Calculated properties

According to r2SCAN, V3AlC2 (P63/mmc) (remark: metallic, and in good metals electrons carry most of the heat) has an electronic thermal conductivity by Wiedemann Franz at 300 K of 31 W/(m K), a bulk over shear modulus of 1.29, a longitudinal sound speed of 9.08 km/s, a transverse sound speed of 5.60 km/s, a mean sound speed of 6.18 km/s, a Debye temperature of 831 K and a minimum lattice thermal conductivity of 2.3 W/(m K). According to r2SCAN, olivine Lu2ZnS4 has an energy of formation of -1.9 eV/atom. At the r2SCAN level, ZrCuAg2 (Pmm2) (remark: metallic, and in good metals electrons carry most of the heat) shows a bulk over shear modulus of 3.36, a longitudinal sound speed of 4.19 km/s, a transverse sound speed of 1.94 km/s, a mean sound speed of 2.18 km/s, a Debye temperature of 251 K and a minimum lattice thermal conductivity of 0.67 W/(m K). At the r2SCAN level, AuGe5Se4 (I4/mmm) shows a resistivity times mean free path along worst axis of 27.5 ×10⁻¹⁶ Ω m². At the r2SCAN level, Cu2Au6Al (C2/m) shows an interband ε2 (0.5 eV) of 103, an interband ε2 (0.75 eV) of 65, an interband ε2 (1 eV) of 33, an interband ε2 (1.25 eV) of 18, an interband ε2 (1.5 eV) of 9.7 and an interband ε2 (2 eV) of 6.3. At the r2SCAN level, Ba2La4CuPtO10 (Cmmm) shows an elastic constant (C44) of 35.4 GPa, an elastic constant (C55) of 54.8 GPa and an elastic constant (C66) of 46.3 GPa. At the r2SCAN level, Ru-99 Moessbauer spectrometry of Hf3Ru4Sb (R-3m) shows a mean isomer shift against Ru metal of -0.37 mm/s. At the r2SCAN level, Ag2Au3 (P4/m) shows a volume of 17 Å³/atom. According to r2SCAN, Sc3Cu4Sn4 (Immm) has an interband ε2 (0.5 eV) of 40, an interband ε2 (0.75 eV) of 23, an interband ε2 (1 eV) of 19, an interband ε2 (1.25 eV) of 21, an interband ε2 (1.5 eV) of 23 and an interband ε2 (2 eV) of 23. At the r2SCAN+U level, CaUF6 (Fm-3m) shows an other spins edge below the valence band top of 4.11 eV and an other spins edge above the conduction band bottom of 0.63 eV. According to r2SCAN+U, Ca4U2O9 (P-3c1) has a volume of 15 Å³/atom. At the r2SCAN level, HfSi2O6 (C2/c) shows an elastic constant (C46) of -7.9 GPa. According to r2SCAN, LaZrCo10 (Pmmm) has a plasma frequency of 3.23 eV, a rms Fermi velocity of 2.84 ×10⁵ m/s, a resistivity times mean free path of 17.7 ×10⁻¹⁶ Ω m², a lowest plasma frequency of 2.68 eV, a highest plasma frequency of 3.97 eV and a resistivity times mean free path along best axis of 12.8 ×10⁻¹⁶ Ω m². According to r2SCAN, SmCd2 (P6/mmm) (remark: metallic, and in good metals electrons carry most of the heat) has a bulk over shear modulus of 1.88, a longitudinal sound speed of 3.43 km/s, a transverse sound speed of 1.91 km/s, a mean sound speed of 2.13 km/s, a Debye temperature of 217 K and a minimum lattice thermal conductivity of 0.47 W/(m K). At the HSE06 level, YAgSn (P63mc) shows a calculated band gap with spin-orbit coupling of 0.00 eV. According to r2SCAN+rVV10, ZnNb4Te8 (F-43m) has a net moment of 0.0 μB/atom.